First-principles data

| compound | case | functional | distance between the central Se atom and a coordinating C atom [angstrom] | C–Se–C angle [deg] |
|---|---|---|---|---|
| gaseous SePh2 | name: diphenylselenium | ωB97X-D3(BJ) | 1.909 | 99 |